| crystal | symmetry | system | theory | remark | result |
|---|---|---|---|---|---|
| CaMgAuIn | C2/m | - | HSE12s+SOC | - | near-Fermi-level density of states (DOS, window half-width ≈ 0.2 eV) 0.363 states/eV per atom |
| chalcopyrite zinc germanium arsenide | I-42d | Cl incorporated on the As sublattice (Cl_As), 1 in 16 | PBEsol | doubtful | substitution energy E_sub 0.63 eV |
| monoclinic Na3AgAu2C6 | C2/m | - | HSEsol | - | volume 18.1 A^3/atom |
| Sc2S | P4/nmm | (100) surface, 10.8 Å film | HSE06 | - | E_vac − E_F 2.97 eV |